{"compound": "cadmium zinc oxide (CdZn5O6)", "space_group": "P3m1, no. 156", "method": "HSE06 hybrid DFT", "calculated max. energy gap near EF [eV]": 1.720, "calculated E_LUMO − E_HOMO [eV]": 1.720}
{"compound": "Cd2SSe", "space_group": "Pmn2_1, no. 31", "method": "HSE03", "calculated max. energy gap near EF [eV]": 1.724, "calculated E_LUMO − E_HOMO [eV]": 1.724}
{"compound": "Na2LiSbO4", "space_group": "P-6m2, no. 187", "system": "Mg substitutional on Li, at a (0001) biaxial strain of -1% (ordered structure's axes), site fraction 1/4", "method": "DFT-LDA", "calculated max. energy gap near EF [eV]": 0.253, "calculated E_LUMO − E_HOMO [eV]": 0.000}
{"compound": "Ge2TiSnO6", "space_group": "R3m, no. 160", "system": "Nb substitutional on Ti, 1-in-4 replacement", "method": "DFT (PBE)", "calculated max. energy gap near EF [eV]": 1.328, "calculated E_LUMO − E_HOMO [eV]": 0.000}